At the DFT (r2SCAN) level, a neutral Te vacancy in Ag2ZnGeTe4 in I-4 shows a change of the net moment by a vacancy of 0.00 μB.